Calculated properties

fluorinated (001)-oriented m-HfO<sub>2</sub> slab with 7.6 bridge-bonded F atoms per nm², Cl atom (bonded to B; one of 2 alike) of intact adsorbed BCl3, adsorbate coverage of 0.95 per nm²
functional: HSE06 ΔSCF on r2SCAN+rVV10 geometries
remark: its lab check passed, but had no case like this; one of several forms of this termination; the surface is metastable, as it has a lower form; partly dissociated, with a bond stretched by over 18%
E<sub>B</sub>(Cl 2p3/2) (adsorbate-free surface E<sub>vac</sub> = 0, calibrated to one experimental line): 204.33 eV

HZO in Pc, No. 7, substitutional carbon impurity at the oxygen site, 2Hf+2Zr-coordinated O site (mean 2.19 Å), net spin polarization 0 μB in the +4 charge state and 1 μB in the +3 charge state, +4 state taken in its metastable configuration
functional: r²SCAN
remark: it has rearranged away from the named sites; such values missed their lab check
emission FWHM at 0 K for electron capture in charge state +4: 0.54 eV

gas-phase Ir(acac)(CO)···HBr adduct preceding oxidative addition to IrH(acac)Br(CO), singlet; acac: acetylacetonate
functional: r2SCAN-D4//ωB97X-D3(BJ)
remark: not checked against measurements
ΔH(298 K) relative to separated reactants: -105.0 kJ/mol

reactant complex of the gas-phase abstraction MoH2Cp2 + F → MoHCp2 + HF, doublet state
functional: ωB97X-D3(BJ)
relative entropy at 298 K and 1 bar (vs. separated reactants): -102.8 J/(mol K)
internuclear distance R(Mo–F) of the additional bond between the two reactant fragments: 1.99 angstrom
Mo-F MBO (additional reactant–reactant bond): 0.73
net charge of the first reactant fragment from Hirshfeld population analysis: 0.36 e
sum of atomic spin populations over the first reactant: 0.99

titanium diboride in P6/mmm, No. 191, Ta<sub>i</sub> diffusion
functional: optB86b-vdW on r2SCAN geometries
remark: not checked against measurements
migration energy in the (001) plane: 3.61 eV
upper limit on the migration energy for diffusion in all three dimensions: 4.27 eV

gas-phase formation of Ir(NH<sub>2</sub>)<sub>2</sub>F<sub>4</sub> and HF from Ir(NH<sub>2</sub>)F<sub>5</sub> and NH<sub>3</sub> by protonolysis
functional: PBE0-D3(BJ) on a saddle from the learned potential OrbMol-v2
remark: not checked against measurements; DFT didn't confirm this saddle; strong spin-orbit coupling is left out
transition-state electronic energy relative to the separated reactants (quartet path, step 1 of 2): 88.8 kJ/mol
transition-state electronic energy relative to the separated reactants (quartet path, step 2 of 2): -17.4 kJ/mol

clean GaN(10-10) surface, Cl atom (bonded to Ta) of intact adsorbed TaCl5, adsorbate coverage of 1.01 per nm²
functional: HSE06 ΔSCF on r2SCAN+rVV10 geometries
remark: its lab check passed, but had no case like this; partly dissociated, with a bond stretched by over 18%
E<sub>B</sub>(Cl 2p3/2) (adsorbate-free surface E<sub>vac</sub> = 0, calibrated to one experimental line): 203.29 eV

reaction TaH3(NH3)Cp2* → TaH2(NH3)Cp2* + H* on N-terminated ε-TaN(10-11)
functional: r2SCAN+rVV10//rev-vdW-DF2
remark: this method puts whole depositions too far uphill; an adsorbate's ring lies on the surface, and has nearly left its metal
ΔE<sub>rxn</sub> (species adsorbed separately): -1.50 eV